Computed values

When the aqueous oxidation of the Si-H bond of SiH(SiH3)2-H (a cluster model of silicon) by H2O2 (2 further explicit waters, etchant at 1 mol/L, multistep oxidation) is calculated with LC-ωPBE-D3(BJ)/SMD//B3LYP-D4 (remark: this method missed its lab check), the ΔG of the reactant complex vs. separated reactants (25 °C) is 28.8 kJ/mol, the Gibbs free energy of the first transition state (Si-O bond formation) relative to the separated reactants at 25 °C is 124.6 kJ/mol, the ΔG of the adduct intermediate with respect to the separate reactants at 25 °C is 118.6 kJ/mol, the relative free energy ΔG of transition state 2 (H–O formation with rupture of Si–H and O–O) at 25 °C with the separated reactants taken as zero is 160.9 kJ/mol and the Gibbs energy ΔG of the post-reactive complex relative to the reactants at infinite separation (25 °C) is -391.4 kJ/mol.
When the aqueous Al(OH)2(H2O)-NH2 + H3PO4 reaction (Al–N cleavage, AlN cluster model) (3 further explicit waters, etchant at 1 mol/L, a path on which the metal first binds the new group) is calculated with ωB97M-V/C-PCM//B3LYP-D4 (remark: this method missed its lab check; includes the metal's uptake of water; the metal may hold too few waters), the ΔG of the reactant complex vs. separated reactants (25 °C) is -17.1 kJ/mol, the Gibbs free energy of the first transition state (Al-O bond formation) relative to the separated reactants at 25 °C is 11.6 kJ/mol, the Gibbs free energy change from the separated reactants to the bond-intact intermediate bearing a new non-water ligand on the metal center at 25 °C is -43.4 kJ/mol, the free energy of the second transition state (Al–N bond breaking and hydrogen transfer) with respect to the isolated reactants at 25 °C is -16.9 kJ/mol and the Gibbs energy ΔG of the post-reactive complex relative to the reactants at infinite separation (25 °C) is -46.3 kJ/mol.
When the aqueous cleavage of the Si-O bond of SiF-O at a corner of the prism Si6O9, on the edge between its two triangles, whose other corners bear H (a cluster model of SiO2) by F⁻ (3 further explicit waters, etchant at 1 mol/L, associative path) is calculated with LC-ωPBE-D3(BJ)/SMD//B3LYP-D4 (remark: this method missed its lab check), the ΔG of the reactant complex vs. separated reactants (25 °C) is 31.4 kJ/mol, the Gibbs free energy of the first transition state (Si-F bond formation) relative to the separated reactants at 25 °C is 43.5 kJ/mol, the ΔG of the first intermediate (adduct) vs. separated reactants at 25 °C is 6.4 kJ/mol, the Gibbs free energy change ΔG on going from the separated reactants to the second TS (Si–O bond formation) at 25 °C is 18.9 kJ/mol, the second-intermediate free energy referenced to the free reactants (adduct, 25 °C) is 12.2 kJ/mol and the free-energy change from the separated reactants to the third transition state at 25 °C (breaking of the Si-O bond and transfer of 3 H) is 54.5 kJ/mol.
We ran r2SCAN-D4/SMD//B3LYP-D4 on H3O⁺-assisted hydrolysis of ScF2(H2O)–NHSc(OH)2(H2O) (a cluster mimicking ScN) at the Sc–N bond in water (3 further explicit waters, etchant at 1 mol/L, hydrolysis) (remark: this method missed its lab check; includes the metal's uptake of water; the metal may hold too few waters; forms with a further bridge, which can be much lower, were left out) and found that its ΔG of the reactant complex vs. separated reactants (25 °C) is -122.6 kJ/mol, its Gibbs energy of the transition state relative to the separated reactants (Sc-N breaking and H transfer, 25 °C) is -75.7 kJ/mol and its Gibbs energy ΔG of the post-reactive complex relative to the reactants at infinite separation (25 °C) is -173.4 kJ/mol.
We ran PBE0-D3(BJ)/SMD//B3LYP-D4 on the aqueous cleavage of the Hf-O bond of Hf(OH)3-OZr(OH)3 (a cluster model of doped or mixed HfO2) by water (3 further explicit waters, in pure water, hydrolysis) (remark: this method missed its lab check; includes the metal's uptake of water; the metal may hold too few waters; forms with a further bridge, which can be much lower, were left out) and found that its ΔG of the reactant complex vs. separated reactants (25 °C) is -71.1 kJ/mol, its Gibbs energy of the activated complex for hafnium–oxygen bond rupture minus that of the isolated reactants at 25 °C is -23.5 kJ/mol and its Gibbs energy ΔG of the post-reactive complex relative to the reactants at infinite separation (25 °C) is -43.3 kJ/mol.
We ran ωB97M-V/C-PCM//B3LYP-D4 on the aqueous SiF3-NHBH2 + HF reaction (Si–N cleavage, SiBN cluster model) (3 further explicit waters, etchant at 1 mol/L, associative path) (remark: this method missed its lab check) and found that its ΔG of the reactant complex vs. separated reactants (25 °C) is 31.3 kJ/mol, its G_rel of the 1st TS (Si–F formation with 2-fold H transfer, 25 °C, separated reactants as reference) is 39.4 kJ/mol, its ΔG of the first intermediate (adduct) vs. separated reactants at 25 °C is 22.5 kJ/mol, its relative Gibbs energy of TS2 (2 H transfers, 25 °C, separated reactants = 0) is 54.9 kJ/mol, its second-intermediate free energy referenced to the free reactants (adduct, 25 °C) is 21.9 kJ/mol and its Gibbs energy ΔG of the post-reactive complex relative to the reactants at infinite separation (25 °C) is -26.0 kJ/mol.
When H3O⁺-assisted hydrolysis of SiF3–OSi(OH)3 (a cluster mimicking SiO2) at the Si–O bond in water (6 further explicit waters, etchant at 1 mol/L, associative path) is calculated with r2SCAN-D4/SMD//B3LYP-D4 (remark: this method missed its lab check; probably too high, as the hydronium must stay beside the bond), the ΔG of the reactant complex vs. separated reactants (25 °C) is 14.0 kJ/mol, the ΔG of the first intermediate (adduct) vs. separated reactants at 25 °C is 8.9 kJ/mol, the Gibbs free energy of the second transition state (H transfer) relative to the separated reactants at 25 °C is 34.2 kJ/mol, the second-intermediate free energy referenced to the free reactants (adduct, 25 °C) is 33.9 kJ/mol, the TS3 free energy vs. free reactants (Si-O bond rupture, 25 °C) is 37.5 kJ/mol and the Gibbs energy ΔG of the post-reactive complex relative to the reactants at infinite separation (25 °C) is 25.6 kJ/mol.
When the aqueous Ga(OH)2(H2O)-OGa(OH)2(H2O) + H2SO4 reaction (Ga–O cleavage, Ga2O3 cluster model) (3 further explicit waters, etchant at 1 mol/L, its parts already together, a path on which the metal first binds the new group) is calculated with ωB97M-V/SMD//B3LYP-D4 (remark: this method missed its lab check; includes the metal's uptake of water; the metal may hold too few waters; forms with a further bridge, which can be much lower, were left out), the ΔG of the reactant complex vs. separated reactants (25 °C) is -62.5 kJ/mol, the Gibbs free energy of the first transition state (Ga-O bond formation) relative to the separated reactants at 25 °C is -48.6 kJ/mol, the Gibbs free energy change from the separated reactants to the bond-intact intermediate bearing a new non-water ligand on the metal center at 25 °C is -80.5 kJ/mol, the free energy of the second transition state (Ga–O bond breaking and hydrogen transfer) with respect to the isolated reactants at 25 °C is -24.5 kJ/mol and the Gibbs energy ΔG of the post-reactive complex relative to the reactants at infinite separation (25 °C) is -66.7 kJ/mol.
When the aqueous oxidation of the Si-Ge bond of SiH2(GeH3)-GeH3 (a cluster model of SiGe) by HOCl (3 further explicit waters, etchant at 1 mol/L, one-step oxidation) is calculated with ωB97M-V/C-PCM//B3LYP-D4 (remark: this method missed its lab check), the ΔG of the reactant complex vs. separated reactants (25 °C) is 37.6 kJ/mol, the Gibbs energy of the transition state relative to the separated reactants (Si-O forms, Ge-O forms, Si-Ge breaks, O-Cl breaks and H transfer, 25 °C) is 121.2 kJ/mol and the Gibbs energy ΔG of the post-reactive complex relative to the reactants at infinite separation (25 °C) is -335.3 kJ/mol.
When the aqueous cleavage of the Zr-N bond of ZrF3-NHZr(OH)3 (a cluster model of the oxidised surface of a nitride of Zr) by acid hydrolysis with H3O⁺ (3 further explicit waters, etchant at 1 mol/L, hydrolysis) is calculated with LC-ωPBE-D3(BJ)/SMD//B3LYP-D4 (remark: this method missed its lab check; includes the metal's uptake of water; the metal may hold too few waters; forms with a further bridge, which can be much lower, were left out), the ΔG of the reactant complex vs. separated reactants (25 °C) is -189.6 kJ/mol and the Gibbs energy of the transition state relative to the separated reactants (Zr-N breaking and H transfer, 25 °C) is -121.8 kJ/mol.
When the aqueous cleavage of the Zr-O bond of Zr(OH)F2-OZr(OH)3 (a cluster model of ZrO2) by HF (3 further explicit waters, etchant at 1 mol/L, a path on which the metal first binds the new group) is calculated with r2SCAN-D4/SMD//B3LYP-D4 (remark: this method missed its lab check; includes the metal's uptake of water; the metal may hold too few waters; forms with a further bridge, which can be much lower, were left out), the ΔG of the reactant complex vs. separated reactants (25 °C) is -81.5 kJ/mol, the ΔG at 25 °C from the separated reactants to the first transition state (Zr–F bond formation with hydrogen transfer) is -62.9 kJ/mol, the Gibbs energy change at 25 °C from the separated reactants to the first intermediate (bond uncleaved, metal bearing a new group other than water) is -134.2 kJ/mol, the Gibbs free energy of the second transition state (H transfer) relative to the separated reactants at 25 °C is -88.0 kJ/mol, the ΔG(IM2) relative to isolated reactants (bond unbroken, new metal-bound group other than H₂O, T = 25 °C) is -132.7 kJ/mol and the TS3 free energy vs. free reactants (Zr-O bond rupture, 25 °C) is -83.5 kJ/mol.
We ran r2SCAN-D4/SMD//B3LYP-D4 on the aqueous cleavage of the Ta-O bond of TaO(OH)2-OTaO(OH)2 (a cluster model of Ta2O5) by HF (2 further explicit waters, etchant at 1 mol/L, a path on which the metal first binds the new group) (remark: this method missed its lab check; includes the metal's uptake of water; the metal may hold too few waters; forms with a further bridge, which can be much lower, were left out) and found that its ΔG of the reactant complex vs. separated reactants (25 °C) is -42.1 kJ/mol, its Gibbs free energy change from the separated reactants to the bond-intact intermediate bearing a new non-water ligand on the metal center at 25 °C is -99.8 kJ/mol and its Gibbs energy ΔG of the post-reactive complex relative to the reactants at infinite separation (25 °C) is -58.5 kJ/mol.
When the Sc-O cleavage reaction in the wet etch of Sc silicate by aqueous HF2⁻ (model cluster Sc(OH)2(H2O)-OSi(OH)3) (3 further explicit waters, etchant at 1 mol/L, a path on which the metal first binds the new group) is calculated with LC-ωPBE-D3(BJ)/SMD//B3LYP-D4 (remark: this method missed its lab check; includes the metal's uptake of water; the metal may hold too few waters; forms with a further bridge, which can be much lower, were left out), the ΔG of the reactant complex vs. separated reactants (25 °C) is -61.2 kJ/mol, the Gibbs free energy of the first transition state (Sc-F bond formation) relative to the separated reactants at 25 °C is -34.3 kJ/mol, the Gibbs energy change at 25 °C from the separated reactants to the first intermediate (bond uncleaved, metal bearing a new group other than water) is -87.9 kJ/mol, the Gibbs free energy change ΔG on going from the separated reactants to the second TS (Sc–F bond formation) at 25 °C is -56.1 kJ/mol, the ΔG(IM2) relative to isolated reactants (bond unbroken, new metal-bound group other than H₂O, T = 25 °C) is -106.2 kJ/mol and the ΔG(TS3, 2 H transfers) vs. separated reactants at 25 °C is -84.6 kJ/mol.
We ran r2SCAN-D4/SMD//B3LYP-D4 on the aqueous oxidation of the Si-Ge bond of SiF3-Ge(SiH3)3 (a cluster model of SiGe) by HO2⁻ (3 further explicit waters, etchant at 1 mol/L, multistep oxidation) (remark: this method missed its lab check) and found that its ΔG of the reactant complex vs. separated reactants (25 °C) is 18.1 kJ/mol, its ΔG of the adduct intermediate with respect to the separate reactants at 25 °C is -64.0 kJ/mol, its relative free energy ΔG of transition state 2 (H transfer accompanying Ge–O formation and rupture of Si–Ge and O–O) at 25 °C with the separated reactants taken as zero is -68.8 kJ/mol and its Gibbs energy ΔG of the post-reactive complex relative to the reactants at infinite separation (25 °C) is -497.8 kJ/mol.
We ran ωB97M-V/C-PCM//B3LYP-D4 on Si–N bond cleavage in the silicon nitride cluster model Si(NH2)F2-N(SiH3)2 by F⁻ with NH4⁺ in aqueous solution (3 further explicit waters, etchant at 1 mol/L, its parts already together, associative path) (remark: this method missed its lab check) and found that its ΔG of the reactant complex vs. separated reactants (25 °C) is 34.2 kJ/mol, its ΔG of the first intermediate (adduct) vs. separated reactants at 25 °C is -12.3 kJ/mol, its Gibbs free energy of the second transition state (H transfer) relative to the separated reactants at 25 °C is 4.3 kJ/mol, its second-intermediate free energy referenced to the free reactants (adduct, 25 °C) is -7.4 kJ/mol, its Gibbs free energy change from the separate reactants to transition state 3 (forming the Si–O bond and transferring H) at 25 °C is 10.9 kJ/mol and its Gibbs free energy of the third intermediate (adduct) relative to the separated reactants at 25 °C is -45.7 kJ/mol.
When the aqueous Sn(OH)3-OSn(OH)3 + H3PO4 reaction (Sn–O cleavage, SnO2 cluster model) (3 further explicit waters, etchant at 1 mol/L, a path on which the metal first binds the new group) is calculated with r2SCAN-D4/SMD//B3LYP-D4 (remark: this method missed its lab check; includes the metal's uptake of water; the metal may hold too few waters; forms with a further bridge, which can be much lower, were left out), the ΔG of the reactant complex vs. separated reactants (25 °C) is -95.1 kJ/mol, the Gibbs free energy change from the separated reactants to the bond-intact intermediate bearing a new non-water ligand on the metal center at 25 °C is -131.1 kJ/mol, the ΔG‡(TS2) with respect to the separated reactants for Sn–O bond scission at 25 °C is -83.3 kJ/mol and the Gibbs energy ΔG of the post-reactive complex relative to the reactants at infinite separation (25 °C) is -114.6 kJ/mol.
When Ge(OH)3-OSiH3 + F⁻(aq) (Ge–O cleavage, SiGe oxide cluster model) (2 further explicit waters, etchant at 1 mol/L, associative path) is calculated with r2SCAN-D4/SMD//B3LYP-D4 (remark: this method missed its lab check), the ΔG of the reactant complex vs. separated reactants (25 °C) is -7.9 kJ/mol, the Gibbs free energy of the first transition state (Ge-F bond formation) relative to the separated reactants at 25 °C is 0.3 kJ/mol, the ΔG of the adduct intermediate with respect to the separate reactants at 25 °C is -18.4 kJ/mol, the ΔG‡(TS2) with respect to the separated reactants for Ge–O bond scission at 25 °C is 29.0 kJ/mol and the Gibbs energy ΔG of the post-reactive complex relative to the reactants at infinite separation (25 °C) is -7.3 kJ/mol.
When F⁻ attack, with NH4⁺, on the Si-Si bond of SiHF-Si in water, at an edge site of a ten-atom Si cluster capped with H that models a Si(100) surface (3 further explicit waters, etchant at 1 mol/L, its parts already together, associative path) is calculated with ωB97M-V/SMD//B3LYP-D4 (remark: this method missed its lab check), the ΔG of the reactant complex vs. separated reactants (25 °C) is 6.6 kJ/mol, the ΔG of the first intermediate (adduct) vs. separated reactants at 25 °C is 1.2 kJ/mol, the free energy of intermediate 2, with the bond cleaved and a new group on the centre, relative to the isolated reactants at 25 °C is 46.5 kJ/mol, the G(Int3) − G(separated reactants) at 25 °C (Int3: bond cleaved, new group on the centre) is 48.4 kJ/mol, the TS4 Gibbs energy ΔG referenced to the separate reactants at 25 °C (transfer of hydrogen) is 53.4 kJ/mol and the Gibbs energy ΔG of the post-reactive complex relative to the reactants at infinite separation (25 °C) is -83.4 kJ/mol.
We ran ωB97M-V/C-PCM//B3LYP-D4 on the aqueous cleavage of the Si-O bond of Si(OH)3-OSi(OH)3 (a cluster model of SiO2) by H3PO4 (4 further explicit waters, etchant at 1 mol/L, associative path) (remark: this method missed its lab check) and found that its ΔG of the reactant complex vs. separated reactants (25 °C) is 20.2 kJ/mol, its ΔG at 25 °C from the separated reactants to the first transition state (Si–O bond formation with hydrogen transfer) is 63.4 kJ/mol, its ΔG of the adduct intermediate with respect to the separate reactants at 25 °C is 21.3 kJ/mol, its free energy of the second transition state (Si–O bond breaking and 4 hydrogen transfers) with respect to the isolated reactants at 25 °C is 76.2 kJ/mol and its Gibbs energy ΔG of the post-reactive complex relative to the reactants at infinite separation (25 °C) is 12.1 kJ/mol.
When aqueous-phase rupture of the Si–N linkage in Si(CH3)(OH)2-NHSiH3, a cluster mimicking SiCN, by a pair of HF molecules (3 further explicit waters, etchant at 1 mol/L, its parts already together, associative path) is calculated with ωB97M-V/C-PCM//B3LYP-D4 (remark: this method missed its lab check), the ΔG of the reactant complex vs. separated reactants (25 °C) is 24.1 kJ/mol, the Gibbs free energy of the first transition state (Si-F bond formation) relative to the separated reactants at 25 °C is 41.4 kJ/mol, the ΔG of the adduct intermediate with respect to the separate reactants at 25 °C is 3.8 kJ/mol, the ΔG‡(TS2) with respect to the separated reactants for Si–N bond scission at 25 °C is 5.9 kJ/mol and the Gibbs energy ΔG of the post-reactive complex relative to the reactants at infinite separation (25 °C) is -42.3 kJ/mol.
We ran PBE0-D3(BJ)/SMD//B3LYP-D4 on Si-N bond breaking by aqueous NH4⁺/HF2⁻ etchant in the Si nitride model cluster Si(NH2)(OH)2-NH2 (3 further explicit waters, etchant at 1 mol/L, its parts already together, associative path) (remark: this method missed its lab check) and found that its ΔG of the reactant complex vs. separated reactants (25 °C) is -7.4 kJ/mol, its Gibbs free energy of the first transition state (Si-F bond formation) relative to the separated reactants at 25 °C is 20.1 kJ/mol, its ΔG of the adduct intermediate with respect to the separate reactants at 25 °C is -36.0 kJ/mol, its ΔG‡(TS2) with respect to the separated reactants for Si–N bond scission at 25 °C is -19.0 kJ/mol and its Gibbs energy ΔG of the post-reactive complex relative to the reactants at infinite separation (25 °C) is -48.5 kJ/mol.
When the aqueous cleavage of the Si-P bond of SiH2(OH)-PH2 (a cluster model of phosphorus-doped silicon) by HF2⁻ with NH4⁺ (3 further explicit waters, etchant at 1 mol/L, its parts already together, associative path) is calculated with ωB97M-V/SMD//B3LYP-D4 (remark: this method missed its lab check), the ΔG of the reactant complex vs. separated reactants (25 °C) is 25.1 kJ/mol, the G_rel of the 1st TS (Si–F formation with 2-fold H transfer, 25 °C, separated reactants as reference) is 58.6 kJ/mol, the ΔG of the adduct intermediate with respect to the separate reactants at 25 °C is 39.7 kJ/mol, the free energy of the second transition state (Si–P bond breaking and 2 hydrogen transfers) with respect to the isolated reactants at 25 °C is 57.9 kJ/mol and the Gibbs energy ΔG of the post-reactive complex relative to the reactants at infinite separation (25 °C) is -79.4 kJ/mol.
We ran ωB97M-V/SMD//B3LYP-D4 on the aqueous oxidation of the Si-H bond of SiH2(CH3)-H (a cluster model of hydrogen-rich SiC or SiCO) by HO2⁻ (3 further explicit waters, etchant at 1 mol/L, multistep oxidation) (remark: this method missed its lab check) and found that its ΔG of the reactant complex vs. separated reactants (25 °C) is 19.5 kJ/mol, its Gibbs free energy of the first transition state (Si-O bond formation) relative to the separated reactants at 25 °C is 38.4 kJ/mol, its ΔG of the adduct intermediate with respect to the separate reactants at 25 °C is 30.7 kJ/mol, its Gibbs free energy of TS2 (H–O formation, Si–H and O–O cleavage, H transfer) relative to the separated reactants at 25 °C is 87.6 kJ/mol and its Gibbs energy ΔG of the post-reactive complex relative to the reactants at infinite separation (25 °C) is -425.0 kJ/mol.
When Si–N bond cleavage in the silicon nitride cluster model Si(NHSiH3)F2-NHSiH3 by F⁻ with NH4⁺ in aqueous solution (3 further explicit waters, etchant at 1 mol/L, its parts already together, associative path) is calculated with PBE0-D3(BJ)/SMD//B3LYP-D4 (remark: this method missed its lab check), the ΔG of the reactant complex vs. separated reactants (25 °C) is 19.1 kJ/mol, the Gibbs free energy of the first transition state (Si-F bond formation) relative to the separated reactants at 25 °C is 31.5 kJ/mol, the ΔG of the first intermediate (adduct) vs. separated reactants at 25 °C is -5.9 kJ/mol, the Gibbs free energy of the second transition state (H transfer) relative to the separated reactants at 25 °C is 22.5 kJ/mol, the second-intermediate free energy referenced to the free reactants (adduct, 25 °C) is 13.6 kJ/mol and the free energy of the Si–O bond-forming transition state TS3 relative to the isolated reactants at 25 °C is 50.0 kJ/mol.